Computed values

Q: What does PET-OMat-S (machine-learned potential) give for a neutral In monovacancy (VIn) (site 3 of 4) in ordered InP0.75As0.25 (space group R3m) (+1% biaxial strain in the (0001) plane (cubic {111}), 32-atom supercell, referenced to the pure elements)?
A: The E_form is 3.6 eV.

Q: What does RPBE give for a neutral O vacancy (site 3 of 3) in TiSi2O6 (space group C2) (36-atom cell, from the pure elements) (remark: doubtful: it includes the strain energy of another functional's geometry)?
A: The E_form is 5.2 eV.

Task: estimate the SevenNet-l3i5 (machine-learned potential) result for a neutral Ga-on-Al antisite (GaAl) (6-fold site) in GaAlO3 (space group P1) (supercell size: 30 atoms, reference: pure elements).
Answer: E_form 2.9 eV

Q: What does PBEsol give for a neutral Al monovacancy (VAl) (site 5 of 5) in ordered W0.5Mo0.5Al5 (space group P312) (supercell size: 36 atoms, reference: pure elements) (remark: doubtful: it includes the strain energy of another functional's geometry)?
A: The E_form is 2.1 eV.

Q: What does LDA give for a neutral S monovacancy (VS) (site 2 of 3) in a sheet of ordered Sn0.75Si0.25S2 (supercell size: 24 atoms, reference: pure elements) (remark: doubtful: it includes the strain energy of another functional's geometry)?
A: The E_form is 1.7 eV.

Q: What does PET-OMat-S+D3(BJ) (machine-learned potential) give for a neutral Mg-on-Zn antisite (MgZn) in ordered Mg0.25Zn0.75O (space group P-43m) (supercell size: 32 atoms, reference: pure elements)?
A: The E_form is -2.5 eV.

Task: estimate the PET-OMAD-S (machine-learned potential) result for a neutral Sn monovacancy (VSn) (next to 6 Te) in Sn2GeSeTe2 (space group P3m1) (supercell size: 24 atoms, reference: pure elements).
Answer: E_form 0.7 eV

Task: estimate the r2SCAN result for a neutral C monovacancy (VC) in ThAl4C4 (space group I4/m) (supercell size: 27 atoms, reference: pure elements).
Answer: E_form 1.8 eV

Q: What does PBE give for a neutral I monovacancy (VI) in Ca2NI (space group R-3m) (supercell size: 28 atoms, reference: pure elements) (remark: doubtful: it includes the strain energy of another functional's geometry)?
A: The E_form is 2.7 eV.

Q: What does MACE-MPA-0 (machine-learned potential) give for the neutral Li interstitial (Li_i) in YScSi2O7 (space group C2) (supercell size: 33 atoms, reference: pure elements)?
A: The E_form is -0.1 eV.

Task: estimate the PBE result for a neutral Pt monovacancy (VPt) in hexagonal PtSn (32-site supercell, μ_Sn at the Sn-rich limit).
Answer: E_form 0.2 eV

Task: estimate the PET-OMat-S (machine-learned potential) result for a neutral N vacancy (site 3 of 3) in Sc3Ga2N5 (space group C2/m) (30-atom cell, from the pure elements).
Answer: E_form 2.9 eV